Computed values

Crystal  Symmetry  Case  Theory  Result
intermetallic TiCrIrZn  F-43m  spins tetrahedral  DFT (PBEsol)  DOS within ~0.4 eV of EF 0.612 states/eV per atom; maximum atom-resolved spin moment 2.525 μB; magnetic energy difference ΔE vs. the FM-start calculation 195.1 meV per Cr atom
intermetallic Co2Pt2PdNi  P4mm  +0.75% biaxial strain in the (001) plane  AM05  DOS within ~0.2 eV of EF 1.154 states/eV per atom; spin polarization near the Fermi level -63.17 %; maximum atom-resolved spin moment 1.879 μB